Computed values

ScTiCu (space group P4/nmm) by HISS -> calculated band gap 0.0 eV
C1 Mo1 V1 (space group P31m) by PBEsol -> calculated band gap 0.0 eV [measured: C1 Mo1 V1 (hexagonal): band gap 0 eV (a metal, no gap)]
Al1 Cl1 Hg1 S1 (space group P3m1) by DD-RSH-CAM -> calculated band gap 2.4 eV
Ag1 Cl4 Li3 (space group R3m), biaxially strained by +2% in the (0001) plane by HSE06 -> calculated band gap 4.2 eV
Sr2CaSe3 (space group P-3m1), on the lattice of Sr2CaS3 by SCAN -> calculated band gap 2.3 eV
MgZnO2 (space group P-6m2), at 4.5 GPa by GW (G₀W₀@PBE) -> calculated band gap 3.1 eV [measured: Mg0.5Zn0.5O (alloy): band gap 4.5 eV (film, metastable solid solution)]
D03 Fe3Ge, uniaxial [111] strain of +1.2% by HSE06 -> calculated band gap 0.0 eV
ordered Cd0.25Mg0.75S (space group R3m), 0.5 GPa by HSE12 -> calculated band gap 3.7 eV